Simulation summary

Crystal, Space group, System, Theory, Remark, E_vac − E_CBM [eV]
Rb2CdF2Cl2, I4/mmm, "(100) surface, 11.4 Å film", LDA, -, 2.79
CoCl3 (cobalt(III) chloride), -, "neutral Va_Co in a sheet, 32 atoms/cell", HSE06, doubtful: the cell isn't fully relaxed, 7.37
cubic CdHfF6, "Fm-3m, cubic", "(001) surface, slab thickness = 8.4 Å", HSE06, -, 3.95
trigonal MgMn2O8, "P-3m1, trigonal", "sheet, thickness of 3 layers", LDA, -, 7.00
orthorhombic Mg2MnGaN4, "Pmn21, orthorhombic", "(010) surface, slab thickness = 11.4 Å", SCAN, -, 3.12
rhombohedral Li4SrBi2, "R-3m, rhombohedral", "(11-20) surface, slab thickness = 4.8 Å", HSE12+SOC, -, 2.47
rhombohedral Mg2Pb2SnS5, "R-3m, rhombohedral", "(11-20) surface, slab thickness = 5.9 Å", PBEsol, -, 3.83
monoclinic Cd2SnBr6, "C2/m, monoclinic", "sheet, number of layers: 1", optB86b-vdW, -, 3.94